First-principles data

[optB88-vdW//rev-vdW-DF2] Ir(111) with adsorbed CH3CHCHCH2 (remark: the same calculation in rev-vdW-DF2 missed its lab check): formation energy with CH4(g) and H2(g) as reference states = 2.08 eV
[r2SCAN + T-matrix and Boltzmann transport] zinc-blende AlP (F-43m), S on P's site, charge +1, no free-carrier scattering, 1e20 defects/cm³ (remark: this method missed its lab check on dopants that give free carriers; the defect's scattering is probably a little low): κph at 300 K for a 20 nm phonon-boundary scattering length = 13.6 W m-1 K-1, κph at 300 K for a 100 nm phonon-boundary scattering length = 34.7 W m-1 K-1, κph at 300 K for a 1000 nm phonon-boundary scattering length = 69.8 W m-1 K-1
[r2SCAN+rVV10 on rescaled rev-vdW-DF2 geometries] Si-terminated TaSi2(10-12) with one Ta atom 4.2 Å below the surface replaced by S, structural relaxation displaces sulfur from the site (remark: the same calculation in rev-vdW-DF2 missed its lab check on pure metals): E_sub (S from H2S(g) − H2(g), Ta to Ta(s)) = 4.43 eV
[r²SCAN] amorphous Ga-Zn-O with Ga:Zn = 1:2, O atom (bonded to 1 Ga and 2 Zn; to 1 Ga and 3 Zn without the defect; 3.48 Å from the defect) at interstitial H (charge -1; as a hydroxyl; nearest metals Ga at 2.3 Å, Zn at 2.3 Å, Zn at 2.4 Å, Zn at 2.6 Å and Zn at 2.7 Å) (remark: such values missed their lab check; a learned potential made the glass; metals trap two of the electrons, and in HSE06 such forms are almost never as stable as charge +1; includes a lasting rearrangement of the glass): electric quadrupole coupling constant C_Q of the O-17 nucleus = 4.93 MHz, quadrupolar asymmetry parameter ηQ = 0.65
[RPBE] Au cluster with 4 atoms on Co(0001), lowest-lying isomer found, unreacted with the support (remark: the same calculation in r2SCAN+rVV10 missed its lab check; a larger cell may hold a lower, longer shape): energy released per atom when isolated adatoms aggregate into the cluster (positive if exothermic) = 0.02 eV, energy cost of splitting off one atom as an isolated adatom = 0.00 eV, E/atom above the bulk metal = -0.16 eV, per-atom atomization energy of the supported cluster, to free atoms and the bare surface = 2.61 eV, fragmentation energy, N → 2 + 2 atoms, both fragments adsorbed = 0.10 eV
[GGA-PBEsol] nickel monosilicide (No. 59), with b the longer of the a and b axes (remark: not checked against measurements): aa component of the squared intraband plasma frequency, (ħω_p,aa)² = 24.6 eV², squared Drude plasma frequency (ħω_p)² along b = 23.3 eV², cc component of the squared intraband plasma frequency, (ħω_p,cc)² = 29.7 eV²
[HSE06] wurtzite gallium nitride, pair made of F in an interstitial position and F in an interstitial position, energetically preferred configuration in each charge state (remark: not checked against measurements): E_f(strained) − E_f(unstrained) for q = -1 at EF = E_VBM, hydrostatic ΔV/V0 = -1.5% = 306 meV, E_f(strained) − E_f(unstrained) for q = -1 at EF = E_VBM, hydrostatic ΔV/V0 = +1.5% = -295 meV, formation energy at -2% (001) biaxial strain relative to the unstrained crystal, charge state -1, Fermi level at the valence band maximum = 251 meV, formation energy at +2% (001) biaxial strain relative to the unstrained crystal, charge state -1, Fermi level at the valence band maximum = -394 meV, change in defect formation energy at -1% strain under uniaxial stress along [100] for charge state -1, most favorable orientation, Fermi level at the VBM = -5 meV, change in defect formation energy at +1% strain under uniaxial stress along [100] for charge state -1, most favorable orientation, Fermi level at the VBM = -86 meV
[r2SCAN+rVV10] isolated Cu adatom on a pseudomorphic W monolayer on Mo(110) (remark: not checked against measurements; the added element's arrangement is assumed): hopping diffusion barrier E_hop along the lowest-barrier direction = 0.341 eV
[DD-r2SCAN] bixbyite indium oxide, F in an interstitial position, energetically preferred configuration in each charge state (remark: the supercell may bias an open shell's anisotropy; not checked against measurements): minimum dE_f/dε over defect orientations for biaxial tensile strain in the (001) plane, charge state 0 = -123 meV/%, biaxial strain coefficient of the defect formation energy ((001) plane, tensile positive), highest value over all orientations, charge state 0 = -61 meV/%, strain sensitivity of the defect formation energy under [110] uniaxial tensile stress, signed minimum over orientations (q = 0) = -81 meV/%, dE_f/dε for uniaxial stress ∥ [110] (ε > 0 in tension, q = 0, max. over orientations) = 0 meV/%
[harmonic transition-state theory on RPBE//rev-vdW-DF2] reaction Ni(CH2CCH2)(Cp)* → Ni(Cp)* + CH2CCH2* on Ni-terminated δ-Ni2Si(100) (axes b < a < c): log10 kf(200 °C) in s⁻¹ = 9.3, log10 kf(300 °C) in s⁻¹ = 9.9, log10 kf(400 °C) in s⁻¹ = 10.3, log10 of the reverse rate coefficient in s⁻¹ per surface site at 300 °C, for unit coverages of the reacting species = 7.2
[PBE0-D3(BJ)] gaseous OCHCHCO: nearest-neighbor C-O distance = 1.150 Å, d_max(C-O) = 1.21 Å, shortest carbon-carbon distance = 1.320 Å, d_max(C-C) = 1.46 Å, nearest-neighbor C-H distance = 1.080 Å, d_max(C-H) = 1.11 Å
[optB88-vdW//rev-vdW-DF2] decomposition of Si3H8* into SiH3SiH2SiH2* and H* over the Mo/Si-terminated (110) facet of MoSi2 in its tetragonal phase (remark: the same calculation in rev-vdW-DF2 missed its lab check; it probably has a faster way to split): TS energy vs. gas-phase reactant = -2.00 eV
[transition-state theory on RPBE//r2SCAN+rVV10] single-silanol-terminated (101) surface of α-cristobalite SiO2 with a hydroxyl density of 4.9 nm⁻², etch step (*O)3Si(CF3) + HCl(g) → (*O)2SiCl(CF3) + *OH (HCl breaking the Si-O back bond), 1.63 nm² surface cell (remark: r2SCAN+rVV10 missed its lab check on barriers): log base 10 of the number of barrier crossings per second per open site from the gas at 25 °C and 1 Torr = -28.0, log base 10 of the number of barrier crossings per second per open site from the gas at 250 °C and 1 Torr = -15.1, log base 10 of the number of barrier crossings per second per open site from the gas at 600 °C and 1 Torr = -8.1
[r²SCAN] Si_Al at the Σ11 (113)[1-10] symmetric tilt boundary in L1_2-ordered Al3Sc, lowest-energy site, one solute atom per 1.11 nm²: distance between the silicon solute and its closest aluminum neighbor = 2.79 Å, distance between the silicon solute and its closest scandium neighbor = 2.79 Å, Bader charge of solute Si = -1.69 e, V_Voronoi of the Si solute = 17.2 Å^3
[ωB97M-V//ωB97X-D3(BJ)] the gas-phase dissociation TiMe3⁺ → TiMe2⁺ + CH3 (remark: not checked against measurements): energy change on dissociation at 0 K = 2.39 eV
[PBE0-D3(BJ)/SMD//B3LYP-D4 with no outer waters] the aqueous equilibrium [TiF2(OH)2(H2O)2] + HF ⇌ [TiF3(OH)(H2O)2] + H2O (remark: not checked against measurements, and ωB97M-V/SMD's mean absolute error on binding constants is 8.1 log units): base-10 logarithm of the equilibrium constant at 25 °C = 8.5
[r2SCAN+rVV10] single F adatom on the Cu(110) surface: closest Cu separation at the diffusion saddle point (lowest-barrier hop) = 1.96 Å, vertical distance above the clean surface's outermost atom at the saddle of the minimum-barrier hop = 1.12 Å, Bader charge in the transition state (TS) of the easiest hop = -0.74 e, magnitude of the Hirshfeld atomic spin population N↑ − N↓ of the adatom at the easiest hop's saddle point = 0.00 μB
[transition-state theory on r2SCAN+rVV10] Si(100)-(2×1), with one H on each dimer atom, reaction Hacac → C5H8O2* (in which the surface's Si-Si bond parts; Hacac = acetylacetone (enol)), 1.18 nm² cell, gas at 10 Pa (remark: this method missed its lab check on sticking probabilities; with estimated vibrations): log10(ν / s⁻¹) of the reaction out of the adsorbed state at 250 °C = 11.9, log10[k(250 °C)/s⁻¹] for the adsorbed precursor state reacting = -2.0
[r²SCAN] hydrogen interstitial defect in amorphous In-Ga-Zn oxide of metal composition In:Ga:Zn = 1:4:1, Ga–H–Zn bridge in charge state -1, Ga–H 1.55 Å, H–Zn 1.71 Å, min. H···O separation 2.22 Å (remark: a learned potential made the glass; this method's wavenumbers just missed their lab check): highest hydrogen mode frequency, harmonic = 2107 cm-1, net charge on H by Bader partitioning = -0.41 e
[transition-state theory on r2SCAN+rVV10] amorphous GeS2, reaction Ge-S + HF → Ge-F + H-S of one molecule with one Ge-S bond, at one 2.23 Å bond picked as typical, with the attacked Ge bonded to 4 S, and the leaving S to 2 Ge at an angle of 109° to the bond (remark: not checked against measurements; a learned potential made the glass; no tunnelling or back reaction): log10 prefactor (s⁻¹, incl. ZPE term, 900 °C) = 12.9
[harmonic transition-state theory on r2SCAN+rVV10//rev-vdW-DF2] the reaction Al(CH3)3F* → Al(CH3)2F* + CH3* on Rh(111) (remark: the same calculation in rev-vdW-DF2 missed its lab check on barriers; the path may not begin at the reactant's pose; DFT didn't follow the whole path; the slab's lower magnetic state isn't used): log10 of the reverse rate coefficient in s⁻¹ per surface site at 300 °C, for unit coverages of the reacting species = -3.1
[HSE06 on r2SCAN geometries] amorphous InGaZnO4, In atom (bonded to 4 O; to 5 O without the defect; 1.91 Å from the defect) at an O vacancy (charge 0; the missing O was bonded to 2 In and 1 Ga; nearest metals In at 1.9 Å, In at 1.9 Å, Ga at 3.0 Å, In at 3.1 Å and Ga at 3.5 Å) (remark: such values missed their lab check, which had only other elements; a learned potential made the glass): ¹¹⁵In NMR quadrupolar coupling parameter C_Q = 174 MHz
[r2SCAN+rVV10] monoclinic HfO2 (P21/c) alloyed with Ce at 6.25% of the metal sites, Hf30Ce2O64 SQS supercell, one configuration, matched to the polar phase's (111) plane at -1% biaxial strain, own lowest-energy orientation (remark: not checked against measurements; the monoclinic phase is strongly distorted): average clamped static dielectric constant = 26.3, clamped out-of-plane static permittivity, long axis ≈55° and twofold axis ≈55° from the film normal, normal within its acute angle = 23.4, one third of the trace of the optical dielectric tensor = 4.70, minimum principal static dielectric constant (clamped, constant strain) = 16.2, intermediate principal static dielectric constant at constant strain = 23.1, highest principal static k value at fixed strain = 39.7
[PBE0-D3(BJ)] gas-phase reaction TaF3(OH)2 → TaF3(OH) + OH: initial-state Ta-O bond length for the ligand that is lost = 1.880 Å, summed Wiberg-Mayer bond order to the departing ligand = 1.02, relaxed bond force constant k_relaxed for the bond that dissociates = 391 N/m, Bader fragment charge of the leaving ligand before dissociation = -0.56 e, vertical electronic dissociation energy (unrelaxed fragments) = 536 kJ mol⁻¹